Calculated properties

Formula; Space group; Case; Functional; Result; experiment
tetragonal ordered InP0.8Sb0.2; I-4, #82; -; PBEsol; effective mass of electrons 0.03 m_0; -
rhombohedral AlBN2; R3m, #160; -1% biaxial strain in the (0001) plane; GW (G0W0@PBE); calculated bandgap energy 4.53 eV; -
trigonal In2AlAs2P; P3m1, #156; at 3 GPa; r2SCAN; "lattice parameter along the a axis 4.111 Å; cell parameter along the c axis 10.08 Å; ρ 4.925 g/cm³; average distance from each atom to its closest neighbor 2.466 Å; avg. NN distance at the P site (4 neighbors) 2.474 Å"; -
rock-salt GaN; Fm-3m; -; PET-OMAD-S (machine-learned potential); incompressibility 247 GPa; bulk modulus = 208 GPa (NaCl type, bulk material, high-pressure phase, high-pressure X-ray diffraction)